First-principles data

DD-PBE0 on HSE06 geometries predicts that Bi on a lattice site next to S on a lattice site in germanium (Ge) (at the measured lattice, charge 0, spin 1/2, about Cs symmetry, nucleus: Ge with 4 Ge at 2.45 Å, 6.22 Å from the atom with the most spin) (remark: this charge is never the stable one; sensitive to the k-mesh; the isotropic part lacks core polarization) has an isotropic ⁷³Ge hyperfine constant of -9.96 MHz and a ⁷³Ge axial hyperfine parameter b (defined by A∥ = a + 2b) of -0.31 MHz.